| Crystal | Case | Theory | Remark | Result |
|---|---|---|---|---|
| thermal ALD of Mo on Mo(110) from MoO2Br2, then CO | doses: 10 Pa for 2 s then 100 Pa for 10 s, with 5 s purges | a mean-field microkinetic model on optB88-vdW//rev-vdW-DF2 (worse than guessing on published processes) | this model missed its lab check; saturation is unsure, as dense layers rebuild the surface; no growth of Mo, with solid MoO2 favoured; that may be false, as this functional puts deposition too far uphill; not yet steady | net growth per cycle (GPC) of Mo at 100 °C 0.00 atoms/nm² |
| thermal ALD of Mo3Si on Si-terminated Mo3Si(110) from MoOCl4, then SiH4 | doses: 10 Pa for 2 s then 100 Pa for 10 s, with 5 s purges | a mean-field microkinetic model on RPBE//rev-vdW-DF2 (worse than guessing on published processes) | this model missed its lab check; some by-products' volatility is assumed; saturation is unsure, as dense layers rebuild the surface; etching; that may be false, as this functional puts deposition too far uphill; the amount may depend on the film's assumed reach; etching may be this functional's error | net growth per cycle (GPC) of Mo at 200 °C -5.2 atoms/nm²; net growth per cycle (GPC) of Si at 200 °C -0.97 atoms/nm²; net growth per cycle (GPC) of Mo at 300 °C -11 atoms/nm²; net growth per cycle (GPC) of Si at 300 °C -3.8 atoms/nm²; net growth per cycle (GPC) of Mo at 400 °C -11 atoms/nm²; net growth per cycle (GPC) of Si at 400 °C -3.8 atoms/nm² |
| MoSi2 thermal ALD with alternating MoCl5 and SiH3N(CH3)2 pulses, MoCl5 first, on Si-terminated tetragonal MoSi2(112) | doses: 10 Pa for 2 s then 100 Pa for 10 s, with 5 s purges | a mean-field microkinetic model on rev-vdW-DF2 (worse than guessing on published processes) | this model missed its lab check; some by-products' volatility is assumed; saturation is unsure, as dense layers rebuild the surface; no growth of MoSi2, with solid MoCl2 favoured; that may be false, as this functional puts deposition too far uphill; not yet steady | net growth per cycle (GPC) of Mo at 100 °C 0.00 atoms/nm²; net growth per cycle (GPC) of Si at 100 °C -0.012 atoms/nm² |